When unstrained BN (hexagonal, P63/mmc) is measured, the band gap is 6.4 eV (approximate). At the non-SCC DFTB+LJ (tight binding) level, BN in Fmm2 ((010) biaxial strain, ε = +1%) shows a theoretical bandgap of 3.69 eV.
According to DFT-PBEsol, MoNi2Zn in P4/mmm has a ΔE_f of -0.16 eV/atom.
According to vdW-DF3-opt1, ordered In0.25Ga0.5Al0.25As in Pmm2 ((100) biaxial strain, ε = +1.6%) has a theoretical bandgap of 0.00 eV.
According to PET-OMat-S (machine-learned potential), ordered Hf0.75Ti0.25GaSb in I4mm has a cell volume per atom of 21.1 Å3/atom.
According to PBEsol+D3(BJ), ordered Ga0.5Al0.5P0.5Sb0.5 in Pmm2 has a theoretical bandgap of 0.26 eV.
According to DFT-PBEsol, AlCuTiZn in Pmmm (remark: without LO-TO splitting) has a highest Γ-point phonon frequency of 369 1/cm.
At the EAM (force field) level, A15 W (+1% strain along the [110] axis, no transverse cell relaxation) shows an energy relative to the unstrained structure of 1.392 meV atom⁻¹ and a uniaxial normal stress (compression negative) of 2.974 GPa.
According to DFT (LDA), CuNa2O2Rb in I4/mmm (lattice fixed to that of CsNa2CuO2) has a theoretical bandgap of 1.37 eV.
According to TM, BaCaSe6 in Amm2 (remark: doubtful: the cell and its end members may not have kept one structure) has an alloy formation enthalpy from the Cmcm parent compounds BaSe3 and CaSe3 of 29.74 meV atom⁻¹.
According to DFT-r2SCAN, In2MgS3Se in P1 (uniaxial strain ε = +1.2% along [100]) (remark: without LO-TO splitting) has a highest Γ-point phonon frequency of 342 1/cm.
At the DFT-r2SCAN level, Ta2Zr3 in Fmmm (on the lattice of Ta2Nb3) shows a lowest zone-center optical phonon frequency (negative if imaginary) of 13.65 1/cm.
According to PET-MAD-S 1.6 (machine-learned potential), MgZn2SeTe2 in P3m1 has a second-order elastic constant C44 of 15.71 GPa, a ν (Hill average) of 0.305, a longitudinal wave speed c_L in a polycrystal of 3.838 km/s, a v_t (polycrystal) of 2.031 km/s and an elastic Debye temperature θ_D of 222.4 K.
At the DFT (LDA) level, Cl4Cs2Yb in I4/mmm shows a lowest zone-center optical phonon frequency (negative if imaginary) of 44.45 1/cm.
At the optB88-vdW level, S3SeWZr in P3m1 shows a bulk modulus B_0 of 43 GPa.
According to DFT-r2SCAN, Br6Cs2FrI3 in C2/m has a static relative permittivity of 8.0.
At the rev-vdW-DF2 level, Ag2HfLiNaS4 in P-42m ((001) biaxial strain, ε = +1%) shows an energy relative to the unstrained structure of 1.063 meV atom⁻¹ and a mean in-plane stress σ_∥ (positive = tensile) of 0.676 GPa.